crystal & space group & method & result \\
\hline
tetragonal Ni4La2SbP3 & P-4m2 & r2SCAN & average QTAIM atomic volume of La 19.8 Å3; average QTAIM atomic volume of Ni 12.9 Å3; average QTAIM atomic volume of Sb 19.9 Å3; average QTAIM atomic volume of P 18.3 Å3 \\
triclinic C13H8Cl2N6O2 & P-1 & r²SCAN+rVV10 & average QTAIM atomic volume of C 9.7 Å3; average QTAIM atomic volume of H 5.7 Å3; average QTAIM atomic volume of O 16.3 Å3; average QTAIM atomic volume of N 11.9 Å3; average QTAIM atomic volume of Cl 29.5 Å3 \\
tetragonal ZnPt9Rh2 & P4/mmm & r2SCAN & average QTAIM atomic volume of Rh 13.4 Å3; average QTAIM atomic volume of Pt 15.8 Å3; average QTAIM atomic volume of Zn 9.7 Å3 \\
Au13Ge2 & P-1 & r2SCAN & average QTAIM atomic volume of Au 18.9 Å3; average QTAIM atomic volume of Ge 14.1 Å3 \\
monoclinic Cr2Na2SiSe6 & C2/m & r2SCAN & average QTAIM atomic volume of Na 9.9 Å3; average QTAIM atomic volume of Cr 10.7 Å3; average QTAIM atomic volume of Si 8.6 Å3; average QTAIM atomic volume of Se 32.0 Å3 \\
monoclinic PaRbSe2Cl & P21/m & r²SCAN+rVV10 & average QTAIM atomic volume of Rb 28.3 Å3; average QTAIM atomic volume of Pa 21.4 Å3; average QTAIM atomic volume of Se 39.0 Å3; average QTAIM atomic volume of Cl 36.7 Å3 \\
tetragonal Pt3MgBa2Sb4 & P-4m2 & r²SCAN+rVV10 & average QTAIM atomic volume of Ba 25.8 Å3; average QTAIM atomic volume of Mg 6.9 Å3; average QTAIM atomic volume of Pt 26.5 Å3; average QTAIM atomic volume of Sb 27.4 Å3 \\
triclinic C30H26N4S4 & P-1 & r²SCAN+rVV10 & average QTAIM atomic volume of C 10.3 Å3; average QTAIM atomic volume of H 6.0 Å3; average QTAIM atomic volume of N 14.8 Å3; average QTAIM atomic volume of S 25.5 Å3 \\